Relaxed structures from a DFT study of Ta(NMe2)5 adsorbed on chlorinated monoclinic HfO2(-111), with 2.3 terminal Cl and 6.9 bridging Cl per nm²

They can include metastable forms and reference structures, such as a clean host or a free molecule. Learned potentials proposed many of the starting structures, and made any amorphous part.

A slab (C10Cl24H30Hf36N5O60Ta), relaxed in r2SCAN+rVV10 with the first 42 atoms held:
166
Lattice="11.8704 0 0 -4.9449 11.0328 0 0 0 35" pbc="T T F"
Cl 4.511 2.11 5
Cl -1.092 5.788 5.001
Cl 5.171 9.465 5
Cl -0.351 2.509 5.469
Cl 5.913 6.187 5.468
Cl 0.31 9.863 5.469
Cl 7.944 3.608 5.684
Cl 2.34 7.286 5.684
Cl -3.265 10.963 5.684
Cl 7.888 0.628 5.99
Cl 2.283 4.305 5.99
Cl -3.322 7.982 5.99
O 10.39 0.469 7.192
Hf 9.594 2.335 7.177
O 4.785 4.146 7.191
Hf 3.989 6.012 7.177
O -0.821 7.824 7.192
Hf -1.616 9.69 7.177
Hf 3.752 2.41 7.281
Hf -1.853 6.087 7.281
Hf 4.412 9.765 7.281
O 4.139 0.48 7.472
O -1.466 4.158 7.473
O 4.799 7.835 7.473
Hf 6.124 0.074 7.667
Hf 0.519 3.752 7.667
Hf 6.784 7.429 7.666
O 1.78 2.051 7.759
O 8.045 5.729 7.76
O 2.44 9.406 7.759
Hf 0.452 0.42 7.875
Hf 6.717 4.098 7.874
Hf 1.112 7.775 7.874
O 5.896 2.092 8.122
O 0.29 5.77 8.122
O 6.556 9.447 8.122
O -0.585 2.196 8.509
O 5.681 5.873 8.509
O 0.076 9.551 8.509
O 8.383 2.891 8.671
O 2.777 6.569 8.671
O -2.828 10.246 8.671
O 3.76 2.921 9.388
O -1.846 6.598 9.389
O 4.42 10.275 9.389
O 6.625 0.19 9.747
O 1.018 3.867 9.747
O 7.284 7.545 9.748
O 0.229 0.289 9.986
O 6.495 3.966 9.986
O 0.889 7.644 9.985
Hf 5.438 2.032 10.284
Hf -0.167 5.71 10.284
Hf 6.099 9.386 10.284
O 4.192 0.409 10.451
O -1.414 4.086 10.451
O 4.852 7.764 10.451
Hf -0.273 2.315 10.622
Hf 5.992 5.993 10.624
Hf 0.388 9.669 10.622
Hf 8.527 3.476 10.667
Hf 2.923 7.154 10.667
Hf -2.682 10.832 10.666
O 9.672 1.69 10.829
O 4.068 5.368 10.828
O -1.538 9.046 10.827
Hf 8.429 0.06 10.982
Hf 2.824 3.739 10.982
Hf -2.781 7.416 10.982
O 1.754 1.82 11.295
O 8.018 5.497 11.298
O 2.417 9.173 11.294
O 7.238 1.907 11.516
O 1.634 5.586 11.514
O -3.971 9.264 11.517
O 4.497 2.843 11.884
O -1.11 6.519 11.884
O 5.157 10.195 11.886
O -0.124 2.904 12.642
O 6.14 6.583 12.646
O 0.541 10.258 12.639
O -2.365 10.941 12.749
O 8.843 3.585 12.75
O 3.241 7.263 12.751
O 2.369 3.678 13.146
O -3.236 7.356 13.147
O 3.032 11.031 13.146
Hf 1.547 1.678 13.411
Hf 7.81 5.355 13.414
Hf 2.208 9.03 13.411
O 0.209 0.059 13.51
O 6.472 3.736 13.509
O 0.865 7.411 13.503
Hf 7.731 2.021 13.57
Hf 2.124 5.699 13.571
Hf -3.476 9.377 13.571
O 9.716 1.621 13.809
O 4.111 5.298 13.808
O -1.491 8.976 13.802
Hf 4.5 3.369 13.993
Hf -1.107 7.046 13.991
Hf 5.16 10.722 13.992
O 3.462 1.629 14.114
Hf -1.356 3.442 14.136
O -2.144 5.305 14.114
Hf 4.91 7.119 14.141
O 4.12 8.982 14.128
Hf -0.692 10.8 14.132
Cl 5.984 1.463 15.262
Cl 0.372 5.142 15.265
Cl 6.648 8.825 15.265
Cl 0.315 2.166 15.608
Cl 6.574 5.846 15.612
Cl 0.973 9.517 15.604
Cl 8.581 3.26 15.806
Cl 2.959 6.921 15.794
Cl -2.602 10.61 15.806
Cl 9.395 0.002 16.288
Cl 3.786 3.662 16.292
Cl -1.831 7.344 16.287
H -4.575 11.003 17.709
H 6.729 0.273 17.779
H 4.729 7.952 17.9
H 6.384 9.547 18.131
H 3.273 8.928 18.158
H 7.78 1.566 18.37
H -0.939 2.115 18.529
H 9.568 3.247 18.515
C 7.086 10.284 18.518
C 7.058 0.811 18.681
C 3.98 8.263 18.652
H -3.832 9.779 18.747
H 3.454 7.344 18.956
H 6.171 1.318 19.092
C 10.28 2.715 19.164
H 1.283 9.41 19.176
H 1.021 1.505 19.513
H 6.373 7.743 19.616
N 2.691 10.934 19.643
H -0.985 3.486 19.664
N 6.544 10.948 19.678
N 4.611 8.919 19.767
C 1.697 9.954 20.04
N 9.588 1.877 20.116
H 7.879 3.14 20.166
C 0.618 0.795 20.252
Ta 4.612 10.884 20.318
C 5.613 8.044 20.353
H 0.851 10.444 20.543
H 1.47 0.213 20.631
H 5.147 7.123 20.733
H 2.119 9.217 20.723
C 8.6 2.659 20.843
H 0.206 1.374 21.078
H 6.127 8.536 21.18
H 9.087 3.459 21.419
H 8.04 2.03 21.538
H 3.68 8.823 22.321
N 4.603 10.71 22.293
H 10.474 1.527 22.668
C 4.041 9.582 23.013
C 10.107 0.655 23.209
H 4.796 9.119 23.664
H 3.204 9.897 23.651
H 10.94 0.228 23.784
H 9.349 0.995 23.928

A slab (C10Cl24H30Hf36N5O60Ta), relaxed in r2SCAN+rVV10 with the first 42 atoms held:
166
Lattice="11.8704 0 0 -4.9449 11.0328 0 0 0 35" pbc="T T F"
Cl 4.511 2.11 5
Cl -1.092 5.788 5.001
Cl 5.171 9.465 5
Cl -0.351 2.509 5.469
Cl 5.913 6.187 5.468
Cl 0.31 9.863 5.469
Cl 7.944 3.608 5.684
Cl 2.34 7.286 5.684
Cl -3.265 10.963 5.684
Cl 7.888 0.628 5.99
Cl 2.283 4.305 5.99
Cl -3.322 7.982 5.99
O 10.39 0.469 7.192
Hf 9.594 2.335 7.177
O 4.785 4.146 7.191
Hf 3.989 6.012 7.177
O -0.821 7.824 7.192
Hf -1.616 9.69 7.177
Hf 3.752 2.41 7.281
Hf -1.853 6.087 7.281
Hf 4.412 9.765 7.281
O 4.139 0.48 7.472
O -1.466 4.158 7.473
O 4.799 7.835 7.473
Hf 6.124 0.074 7.667
Hf 0.519 3.752 7.667
Hf 6.784 7.429 7.666
O 1.78 2.051 7.759
O 8.045 5.729 7.76
O 2.44 9.406 7.759
Hf 0.452 0.42 7.875
Hf 6.717 4.098 7.874
Hf 1.112 7.775 7.874
O 5.896 2.092 8.122
O 0.29 5.77 8.122
O 6.556 9.447 8.122
O -0.585 2.196 8.509
O 5.681 5.873 8.509
O 0.076 9.551 8.509
O 8.383 2.891 8.671
O 2.777 6.569 8.671
O -2.828 10.246 8.671
O 3.76 2.921 9.389
O -1.846 6.598 9.389
O 4.419 10.275 9.388
O 6.624 0.19 9.748
O 1.02 3.867 9.747
O 7.283 7.545 9.747
O 0.229 0.288 9.985
O 6.494 3.966 9.986
O 0.89 7.644 9.986
Hf 5.439 2.031 10.284
Hf -0.167 5.71 10.285
Hf 6.098 9.386 10.283
O 4.192 0.408 10.45
O -1.413 4.086 10.45
O 4.851 7.763 10.45
Hf -0.273 2.314 10.622
Hf 5.992 5.992 10.622
Hf 0.387 9.671 10.624
Hf 8.528 3.477 10.666
Hf 2.922 7.154 10.668
Hf -2.683 10.831 10.667
O 9.672 1.69 10.828
O 4.067 5.367 10.829
O -1.538 9.046 10.829
Hf 8.429 0.06 10.981
Hf 2.824 3.737 10.982
Hf -2.781 7.416 10.982
O 1.756 1.818 11.294
O 8.02 5.497 11.295
O 2.412 9.174 11.298
O 7.239 1.909 11.516
O 1.633 5.584 11.518
O -3.971 9.263 11.513
O 4.495 2.836 11.886
O -1.108 6.52 11.885
O 5.155 10.194 11.883
O -0.12 2.905 12.64
O 6.141 6.583 12.641
O 0.533 10.26 12.647
O 8.846 3.587 12.749
O 3.237 7.262 12.751
O -2.362 10.943 12.751
O 7.975 0 13.145
O 2.372 3.675 13.148
O -3.236 7.355 13.146
Hf 1.548 1.675 13.411
Hf 7.812 5.356 13.411
Hf 2.204 9.032 13.414
O 0.205 0.056 13.498
O 6.474 3.736 13.508
O 0.867 7.411 13.513
Hf 7.734 2.022 13.569
Hf 2.125 5.698 13.572
Hf -3.481 9.377 13.57
O 9.719 1.621 13.801
O 4.111 5.298 13.808
O -1.495 8.975 13.808
Hf 4.501 3.366 13.992
Hf -1.106 7.046 13.995
Hf 5.158 10.723 13.99
O 3.457 1.628 14.139
Hf -1.353 3.443 14.132
O -2.142 5.307 14.117
Hf 4.909 7.12 14.135
O 4.119 8.983 14.116
Hf -0.697 10.797 14.145
Cl 5.991 1.464 15.26
Cl 0.383 5.134 15.268
Cl 6.637 8.821 15.262
Cl 0.307 2.152 15.601
Cl 6.584 5.849 15.605
Cl 0.969 9.522 15.614
Cl 8.6 3.253 15.805
Cl 2.981 6.934 15.811
Cl -2.65 10.592 15.793
Cl 3.827 3.69 16.297
Cl -1.81 7.338 16.296
Cl 4.434 11.021 16.287
H 4.317 0.703 17.685
H 1.157 3.662 17.806
H 6.868 4.119 17.93
H 5.994 2.583 18.036
H 2.791 1.5 18.098
H 2.097 5.035 18.403
C 3.593 0.886 18.501
C 6.63 3.272 18.594
H 3.859 6.876 18.633
C 1.445 4.218 18.712
H 7.585 2.768 18.815
H 5.33 5.894 18.76
H -1.757 10.933 18.778
H 0.521 4.643 19.133
H 0.836 1.71 19.223
H 6.075 0.538 19.28
C 4.558 6.401 19.338
N 4.23 1.537 19.616
N 2.108 3.356 19.663
N 5.972 3.714 19.797
H 5.025 7.214 19.914
H 7.209 5.434 19.979
C 5.347 0.73 20.082
C 1.212 2.294 20.078
N 3.869 5.466 20.199
H 2.077 6.607 20.156
Ta 4.029 3.44 20.331
H 0.048 10.784 20.437
H 0.333 2.708 20.593
C 6.852 4.572 20.564
H 1.71 1.601 20.757
H 5.872 1.223 20.901
H 7.743 4.016 20.892
C 2.765 6.132 20.87
H 6.35 4.96 21.451
H 2.191 5.425 21.472
H 3.139 6.924 21.534
H 3.522 1.088 22.165
N 3.994 3.133 22.29
H 4.461 5.113 22.822
C 3.685 1.859 22.916
C 4.257 4.152 23.291
H 2.783 1.935 23.538
H 4.508 1.535 23.568
H 5.122 3.878 23.911
H 3.396 4.274 23.963

A slab (C10Cl24H30Hf36N5O60Ta), relaxed in r2SCAN+rVV10 with the first 42 atoms held:
166
Lattice="11.8704 0 0 -4.9449 11.0328 0 0 0 35" pbc="T T F"
Cl 4.511 2.11 5
Cl -1.092 5.788 5.001
Cl 5.171 9.465 5
Cl -0.351 2.509 5.469
Cl 5.913 6.187 5.468
Cl 0.31 9.863 5.469
Cl 7.944 3.608 5.684
Cl 2.34 7.286 5.684
Cl -3.265 10.963 5.684
Cl 7.888 0.628 5.99
Cl 2.283 4.305 5.99
Cl -3.322 7.982 5.99
O 10.39 0.469 7.192
Hf 9.594 2.335 7.177
O 4.785 4.146 7.191
Hf 3.989 6.012 7.177
O -0.821 7.824 7.192
Hf -1.616 9.69 7.177
Hf 3.752 2.41 7.281
Hf -1.853 6.087 7.281
Hf 4.412 9.765 7.281
O 4.139 0.48 7.472
O -1.466 4.158 7.473
O 4.799 7.835 7.473
Hf 6.124 0.074 7.667
Hf 0.519 3.752 7.667
Hf 6.784 7.429 7.666
O 1.78 2.051 7.759
O 8.045 5.729 7.76
O 2.44 9.406 7.759
Hf 0.452 0.42 7.875
Hf 6.717 4.098 7.874
Hf 1.112 7.775 7.874
O 5.896 2.092 8.122
O 0.29 5.77 8.122
O 6.556 9.447 8.122
O -0.585 2.196 8.509
O 5.681 5.873 8.509
O 0.076 9.551 8.509
O 8.383 2.891 8.671
O 2.777 6.569 8.671
O -2.828 10.246 8.671
O 3.76 2.922 9.389
O -1.846 6.599 9.388
O 4.419 10.277 9.388
O 6.623 0.19 9.748
O 1.019 3.869 9.747
O 7.283 7.545 9.747
O 0.228 0.289 9.986
O 6.494 3.966 9.986
O 0.889 7.644 9.986
Hf 5.438 2.032 10.285
Hf -0.167 5.71 10.283
Hf 6.098 9.387 10.284
O -1.415 4.087 10.449
O 4.191 0.409 10.45
O 4.85 7.764 10.452
Hf -0.274 2.315 10.622
Hf 5.992 5.992 10.623
Hf 0.386 9.672 10.625
Hf 8.527 3.477 10.667
Hf 2.921 7.154 10.668
Hf -2.683 10.832 10.667
O 9.671 1.691 10.83
O 4.066 5.369 10.829
O -1.538 9.046 10.829
Hf 8.429 0.061 10.981
Hf 2.823 3.739 10.982
Hf -2.783 7.417 10.979
O 1.754 1.82 11.293
O 8.019 5.497 11.295
O 2.413 9.175 11.297
O 7.238 1.909 11.517
O 1.632 5.585 11.519
O -3.973 9.265 11.513
O 4.495 2.84 11.887
O -1.109 6.52 11.882
O 5.155 10.195 11.884
O -0.125 2.907 12.638
O 6.14 6.58 12.643
O 0.534 10.263 12.648
O 8.844 3.587 12.751
O 3.239 7.263 12.753
O -2.365 10.942 12.75
O 7.976 0.002 13.146
O 2.37 3.677 13.147
O -3.236 7.357 13.141
Hf 1.547 1.677 13.409
Hf 7.81 5.356 13.412
Hf 2.205 9.034 13.412
O 0.204 0.06 13.504
O 6.472 3.736 13.508
O 0.868 7.414 13.508
Hf 7.732 2.023 13.57
Hf 2.126 5.699 13.574
Hf -3.48 9.379 13.569
O 9.716 1.623 13.816
O 4.109 5.297 13.814
O -1.493 8.978 13.806
Hf 4.499 3.366 13.994
Hf -1.107 7.047 13.983
Hf 5.158 10.723 13.991
O 3.461 1.625 14.126
Hf -1.354 3.446 14.134
O -2.145 5.308 14.116
Hf 4.908 7.121 14.138
O 4.117 8.985 14.122
Hf -0.696 10.796 14.15
Cl 5.992 1.47 15.267
Cl 0.375 5.156 15.27
Cl 6.639 8.811 15.251
Cl 0.324 2.184 15.592
Cl 6.575 5.839 15.608
Cl 0.982 9.523 15.609
Cl 8.596 3.259 15.817
Cl 2.988 6.933 15.819
Cl -2.655 10.596 15.799
Cl 3.776 3.66 16.293
Cl -1.829 7.355 16.276
Cl 4.472 11.017 16.301
H 4.289 0.662 17.539
H 7.698 7.599 17.937
H -0.011 0.766 17.979
H 7.325 9.325 18.118
H 1.672 1.278 18.222
H -0.376 10.061 18.186
C 4.549 0.088 18.447
C 7.33 8.364 18.638
H 5.568 0.399 18.727
C 0.716 1.129 18.722
H 0.042 7.556 18.917
H 6.288 8.104 18.885
H 3.418 2.402 19.049
H 0.346 2.109 19.066
H -1.664 7.145 19.134
N 3.604 0.334 19.505
H 5.749 10.6 19.632
C -0.766 7.457 19.66
N 0.843 0.192 19.811
N -3.718 8.435 19.824
C 3.616 1.73 19.897
H 8.331 6.322 19.98
H 1.049 9.28 20.212
H 4.6 2.007 20.304
H -0.463 6.655 20.351
N -0.988 8.701 20.36
Ta -2.565 10.003 20.38
C 6.455 10.976 20.386
C 8.072 7.205 20.584
H 2.864 1.927 20.662
H 10.973 0.871 20.793
H 7.049 7.049 20.959
C 0.258 9.146 20.965
H 6.511 10.245 21.194
H -3.123 7.23 21.441
H 0.126 10.095 21.487
H 0.625 8.404 21.689
H 1.259 1.109 22.223
N -2.675 10.301 22.34
H -1.689 8.524 22.882
C 1.667 0.431 22.971
C -2.17 9.382 23.347
H 0.853 0.132 23.646
H 2.406 0.978 23.571
H -2.985 9.021 23.99
H -1.437 9.879 23.998

A slab (C10Cl24H30Hf36N5O60Ta), relaxed in r2SCAN+rVV10 with the first 42 atoms held:
166
Lattice="11.8704 0 0 -4.9449 11.0328 0 0 0 35" pbc="T T F"
Cl 4.511 2.11 5
Cl -1.092 5.788 5.001
Cl 5.171 9.465 5
Cl -0.351 2.509 5.469
Cl 5.913 6.187 5.468
Cl 0.31 9.863 5.469
Cl 7.944 3.608 5.684
Cl 2.34 7.286 5.684
Cl -3.265 10.963 5.684
Cl 7.888 0.628 5.99
Cl 2.283 4.305 5.99
Cl -3.322 7.982 5.99
O 10.39 0.469 7.192
Hf 9.594 2.335 7.177
O 4.785 4.146 7.191
Hf 3.989 6.012 7.177
O -0.821 7.824 7.192
Hf -1.616 9.69 7.177
Hf 3.752 2.41 7.281
Hf -1.853 6.087 7.281
Hf 4.412 9.765 7.281
O 4.139 0.48 7.472
O -1.466 4.158 7.473
O 4.799 7.835 7.473
Hf 6.124 0.074 7.667
Hf 0.519 3.752 7.667
Hf 6.784 7.429 7.666
O 1.78 2.051 7.759
O 8.045 5.729 7.76
O 2.44 9.406 7.759
Hf 0.452 0.42 7.875
Hf 6.717 4.098 7.874
Hf 1.112 7.775 7.874
O 5.896 2.092 8.122
O 0.29 5.77 8.122
O 6.556 9.447 8.122
O -0.585 2.196 8.509
O 5.681 5.873 8.509
O 0.076 9.551 8.509
O 8.383 2.891 8.671
O 2.777 6.569 8.671
O -2.828 10.246 8.671
O 3.761 2.921 9.389
O -1.846 6.599 9.389
O 4.419 10.276 9.389
O 6.625 0.19 9.748
O 1.02 3.868 9.747
O 7.284 7.545 9.747
O 0.229 0.289 9.985
O 6.495 3.966 9.986
O 0.89 7.644 9.986
Hf 5.439 2.032 10.285
Hf -0.167 5.71 10.284
Hf 6.099 9.387 10.284
O 4.193 0.409 10.451
O -1.413 4.087 10.451
O 4.852 7.764 10.451
Hf -0.272 2.314 10.621
Hf 5.992 5.993 10.622
Hf 0.388 9.671 10.624
Hf 8.528 3.477 10.666
Hf 2.922 7.155 10.667
Hf -2.682 10.832 10.667
O 9.672 1.691 10.827
O 4.067 5.368 10.829
O -1.537 9.046 10.829
Hf 8.43 0.061 10.983
Hf 2.824 3.739 10.982
Hf -2.781 7.417 10.982
O 1.757 1.818 11.293
O 8.02 5.497 11.296
O 2.413 9.175 11.298
O 7.239 1.909 11.518
O 1.633 5.585 11.517
O -3.971 9.264 11.514
O 4.497 2.84 11.887
O -1.108 6.52 11.884
O 5.156 10.196 11.884
O -0.119 2.902 12.638
O 6.143 6.583 12.643
O 0.535 10.261 12.646
O 8.846 3.587 12.749
O 3.24 7.263 12.749
O -2.363 10.942 12.751
O 7.975 0.001 13.148
O 2.372 3.676 13.145
O -3.235 7.356 13.146
Hf 1.548 1.675 13.41
Hf 7.812 5.356 13.411
Hf 2.206 9.032 13.415
O 0.206 0.056 13.504
O 6.475 3.737 13.511
O 0.867 7.414 13.509
Hf 7.734 2.023 13.572
Hf 2.127 5.699 13.571
Hf -3.479 9.377 13.571
O 9.72 1.621 13.802
O 4.113 5.299 13.806
O -1.493 8.977 13.809
Hf 4.499 3.367 13.992
Hf -1.105 7.047 13.993
Hf 5.16 10.724 13.991
O 3.46 1.628 14.13
Hf -1.351 3.445 14.131
O -2.143 5.308 14.115
Hf 4.91 7.12 14.135
O 4.122 8.983 14.115
Hf -0.695 10.797 14.143
Cl 5.986 1.476 15.268
Cl 0.379 5.141 15.26
Cl 6.641 8.816 15.265
Cl 0.314 2.163 15.603
Cl 6.577 5.84 15.612
Cl 0.973 9.528 15.613
Cl 8.613 3.255 15.807
Cl 2.975 6.939 15.802
Cl -2.644 10.598 15.796
Cl 3.767 3.686 16.287
Cl -1.812 7.339 16.294
Cl 4.442 11.022 16.29
H 6.568 3.5 17.612
H 1.066 3.977 17.808
H 4.346 0.511 17.917
H 2.866 1.477 18.023
H 5.819 2.035 18.258
H 4.869 5.846 18.373
C 6.438 2.889 18.518
C 3.526 0.823 18.591
H 1.988 5.263 18.596
H 3.467 6.9 18.624
H 0.739 1.892 18.833
H 7.437 2.528 18.805
C 1.344 4.407 18.782
H -1.966 10.935 18.846
H 7.05 5.334 19.055
C 4.306 6.397 19.128
H 0.413 4.759 19.252
H 4.948 7.197 19.531
N 2.005 3.414 19.606
N 5.834 3.67 19.578
H 5.833 0.367 19.841
N 4.03 1.491 19.764
C 1.097 2.295 19.793
C 6.75 4.741 19.933
N 3.838 5.511 20.168
H 1.576 1.483 20.337
Ta 3.93 3.472 20.278
H 0.206 2.617 20.352
H 7.672 4.322 20.361
C 4.963 0.626 20.465
H 2.071 6.625 20.551
H 6.305 5.418 20.659
H -0.467 10.712 20.748
C 2.958 6.232 21.071
H 5.334 1.106 21.371
H 3.478 7.093 21.516
H 2.614 5.584 21.878
N 3.962 3.276 22.24
H 2.177 2.175 22.339
H 5.755 4.338 22.497
C 2.957 2.557 22.995
C 4.993 3.833 23.09
H 3.4 1.706 23.532
H 5.487 3.045 23.677
H 2.482 3.21 23.741
H 4.573 4.56 23.799
